Task: estimate the HSE06 ΔSCF on r2SCAN+rVV10 geometries result for a surface Al atom (bonded to 3 O, and to Cl of the adsorbate; 0.3 Å above the adsorbate-free surface's top heavy atom) beside intact adsorbed SiH3Cl on clean α-Al<sub>2</sub>O<sub>3</sub>(0001) (coverage 0.73 per nm²) (remark: its lab check passed, but had no case like this; partly dissociated, with a bond stretched by over 18%; its calibration, in a metal, may not carry over; at best metastable, as a reacted form is lower; a bond of the surface opens).
Answer: core-level Al 2p3/2 binding energy (from the vacuum level of the adsorbate-free surface, calibrated to one measured line) 78.33 eV

Task: estimate the r2SCAN ΔSCF on r2SCAN+rVV10 geometries result for a surface Al atom (bonded to 8 Al, and to N of the adsorbate; 0.1 Å above the adsorbate-free surface's top heavy atom; one of 2 alike) beside intact adsorbed N2O on clean Al(111) (coverage 0.91 per nm²) (remark: its lab check passed, but had no case like this; at best metastable, as a reacted form is lower).
Answer: core-level Al 2p3/2 binding energy (from the Fermi level, calibrated to one measured line) 72.99 eV, core-level Al 2p3/2 binding-energy shift (relative to the substrate's own line) 0.34 eV, initial-state part of the Al 2p3/2 shift (relative to the substrate's own line) 0.33 eV and final-state (screening) part of the Al 2p3/2 shift (relative to the substrate's own line) 0.01 eV

Task: estimate the r2SCAN ΔSCF on r2SCAN+rVV10 geometries result for an Al atom (in AlCl2; bonded to 2 Cl, and to 3 O of the surface) of reacted AlCl3 (split into AlCl2 (on Hf and O) and Cl (on Hf)) on hydroxylated m-HfO<sub>2</sub>(001) slab with 7.6 bridge-bonded OH per nm² of surface (coverage 0.95 per nm²) (remark: its lab check passed, but had no case like this; its calibration, in a metal, may not carry over; other products may be lower).
Answer: core-level Al 2p3/2 binding energy (from the vacuum level of the adsorbate-free surface, calibrated to one measured line) 79.65 eV

Q: What does HSE06 ΔSCF on r2SCAN+rVV10 geometries give for a surface Al atom (bonded to 3 N, and to Br of the adsorbate; 1.7 Å below the adsorbate-free surface's top heavy atom) beside reacted HBr (split into Br (on Al) and H (on F)) on AlN(0001) surface with three F atoms per four surface Al atoms (coverage 1.00 per nm²) (remark: its lab check passed, but had no case like this; the slab has an unscreened polarization field; the slab's own field lowers the top's lines by roughly 0.55 eV against the substrate's; its calibration, in a metal, may not carry over; other products may be lower)?
A: The core-level Al 2p3/2 binding energy (from the vacuum level of the adsorbate-free surface, calibrated to one measured line) is 80.32 eV.

Q: What does PBEsol ΔSCF on r2SCAN+rVV10 geometries give for an Al atom (in C2H6Al; bonded to H and C, and to 2 O of the surface) of the adsorbed product of the step O-AlEt2* → O-AlHEt* + CH2=CH2 (earlier: AlEt3 monomer binds at O-H and loses Et as C2H6) on α-cristobalite SiO<sub>2</sub>(101) with 4.9 Q³ silanols/nm² (coverage 0.61 per nm²) (remark: its lab check passed, but had no case like this; its calibration, in a metal, may not carry over; the product may have lower forms)?
A: The core-level Al 2p3/2 binding energy (from the vacuum level of the adsorbate-free surface, calibrated to one measured line) is 79.08 eV.